Calculated properties

1. Mg2CdZn2S5 (I-4m2): r²SCAN refractive indices for light polarised (across c) 2.173, refractive indices for light polarised (along c) 2.155
2. monoclinic BaAu2GeSe2S2 (C2): r²SCAN refractive indices for light polarised (along b) 2.466, refractive indices for light polarised (at θ = 40° from z and φ = 0° from x) 2.575, refractive indices for light polarised (at θ = 50° from z and φ = 180° from x) 2.766
3. monoclinic LaY3Sc4O12 (Pm): r²SCAN refractive indices for light polarised (along b) 2.070, refractive indices for light polarised (at θ = 28° from z and φ = 180° from x) 2.114, refractive indices for light polarised (at θ = 62° from z and φ = 0° from x) 2.123
4. orthorhombic AgPtPS2 (Cmc2_1): r²SCAN refractive indices for light polarised (along a) 3.863, refractive indices for light polarised (along b) 3.588, refractive indices for light polarised (along c) 3.768
5. orthorhombic Sm3GaO6 (Cmc2_1): r²SCAN refractive indices for light polarised (along a) 1.984, refractive indices for light polarised (along b) 1.978, refractive indices for light polarised (along c) 2.012
6. orthorhombic SnB4S7 (Pmn2_1): r²SCAN refractive indices for light polarised (along a) 2.746, refractive indices for light polarised (along b) 2.662, refractive indices for light polarised (along c) 2.569
7. monoclinic Ga2Se2S (Cc): r²SCAN refractive indices for light polarised (at θ = 74° from z and φ = 0° from x) 2.459, refractive indices for light polarised (along b) 2.514, refractive indices for light polarised (at θ = 16° from z and φ = 180° from x) 2.527
8. chalcopyrite MgGeSb2: r²SCAN refractive indices for light polarised (across c) 3.552, refractive indices for light polarised (along c) 3.716
9. triclinic MgGa2Te3Se (P1): r²SCAN refractive indices for light polarised (at θ = 71° from z and φ = −61° from x) 2.654, refractive indices for light polarised (at θ = 85° from z and φ = 30° from x) 2.702, refractive indices for light polarised (at θ = 20° from z and φ = 134° from x) 2.766
10. trigonal Mo3Se2S4 (P3m1): r2SCAN and r2SCAN+rVV10 refractive indices for light polarised (across c) 3.847, refractive indices for light polarised (along c) 2.312
11. monoclinic CaHAsO4·2H2O (Cc): r2SCAN and r2SCAN+rVV10 refractive indices for light polarised (at θ = 6° from z and φ = 0° from x) 1.605, refractive indices for light polarised (at θ = 84° from z and φ = 180° from x) 1.620, refractive indices for light polarised (along b) 1.621 [experiment: refractive index 1.589 (pharmacolite, at 589 nm, single listed value)]
12. rhombohedral ZnIn2GeO6 (R3): r²SCAN refractive indices for light polarised (across c) 2.091, refractive indices for light polarised (along c) 2.038
13. wurtzite indium phosphide (P6_3mc): r2SCAN and r2SCAN+rVV10 refractive indices for light polarised (across c) 3.031, refractive indices for light polarised (along c) 3.073 [experiment: InP (F-43m): refractive index 3.4; InP (zincblende, F-43m): refractive index 3.4 (298 K, near band gap energy)]
14. orthorhombic Lu5Y3O12 (I2_12_12_1): r²SCAN refractive indices for light polarised (along a) 1.954, refractive indices for light polarised (along b) 1.955, refractive indices for light polarised (along c) 1.956
15. AgIn5Se8 (P-42m): r²SCAN refractive indices for light polarised (across c) 2.712, refractive indices for light polarised (along c) 2.701
16. CdZn4Se5 (I-4m2): r²SCAN refractive indices for light polarised (across c) 2.541, refractive indices for light polarised (along c) 2.550
17. monoclinic Ru2As3P (Pm): r²SCAN refractive indices for light polarised (along b) 4.045, refractive indices for light polarised (at θ = 85° from z and φ = 0° from x) 4.409, refractive indices for light polarised (at θ = 5° from z and φ = 180° from x) 4.702
18. KNdGeS4 (P21): r2SCAN and r2SCAN+rVV10 refractive indices for light polarised (at θ = 3° from z and φ = 0° from x) 1.962, refractive indices for light polarised (along b) 2.192, refractive indices for light polarised (at θ = 87° from z and φ = 180° from x) 2.248
19. orthorhombic silicon phosphide: r2SCAN and r2SCAN+rVV10 refractive indices for light polarised (along a) 3.113, refractive indices for light polarised (along b) 3.001, refractive indices for light polarised (along c) 2.577
20. tetragonal InAlN2 (I-42d): r²SCAN refractive indices for light polarised (across c) 2.378, refractive indices for light polarised (along c) 2.346
21. Ag2HgGeS4 (Pc): r²SCAN refractive indices for light polarised (at θ = 5° from z and φ = 0° from x) 2.679, refractive indices for light polarised (along b) 2.699, refractive indices for light polarised (at θ = 85° from z and φ = 180° from x) 2.748
22. AgMg2InS4 (Cm): r²SCAN refractive indices for light polarised (at θ = 60° from z and φ = 0° from x) 2.216, refractive indices for light polarised (along b) 2.233, refractive indices for light polarised (at θ = 30° from z and φ = 180° from x) 2.235
23. orthorhombic KMgPO4·H2O (Pmn2_1): r²SCAN refractive indices for light polarised (along a) 1.563, refractive indices for light polarised (along b) 1.543, refractive indices for light polarised (along c) 1.573
24. rhombohedral Ca3SiO5 (R3m): r²SCAN refractive indices for light polarised (across c) 1.763, refractive indices for light polarised (along c) 1.746 [experiment: refractive index 1.723 (hatrurite, at 589 nm, in the basal plane), refractive index 1.718 (hatrurite, at 589 nm, along c)]
25. cadmium tin phosphide chalcopyrite: r²SCAN refractive indices for light polarised (across c) 3.243, refractive indices for light polarised (along c) 3.288 [experiment: refractive index 3.1 (chalcopyrite, at 1600 nm, in the basal plane), refractive index 3.1 (chalcopyrite, at 1600 nm)]
26. monoclinic Ge2TeS2 (Cc): r²SCAN refractive indices for light polarised (at θ = 10° from z and φ = 0° from x) 2.237, refractive indices for light polarised (at θ = 80° from z and φ = 180° from x) 2.509, refractive indices for light polarised (along b) 2.806
27. monoclinic YAl3N4 (Cm): r²SCAN refractive indices for light polarised (at θ = 66° from z and φ = 180° from x) 2.199, refractive indices for light polarised (along b) 2.248, refractive indices for light polarised (at θ = 24° from z and φ = 0° from x) 2.273
28. tetragonal AgIn5Se4S4 (P-42m): r²SCAN refractive indices for light polarised (across c) 2.571, refractive indices for light polarised (along c) 2.552
29. tetragonal AgGaSiS4 (I-4): r²SCAN refractive indices for light polarised (across c) 2.341, refractive indices for light polarised (along c) 2.324
30. tetragonal CuAl3As2Se2 (P-4m2): r²SCAN refractive indices for light polarised (across c) 2.743, refractive indices for light polarised (along c) 2.776
31. SrCaNF (R3m): r²SCAN refractive indices for light polarised (across c) 2.151, refractive indices for light polarised (along c) 1.882
32. rhombohedral BiGa3(BO3)4 (R32): r²SCAN refractive indices for light polarised (across c) 1.958, refractive indices for light polarised (along c) 1.859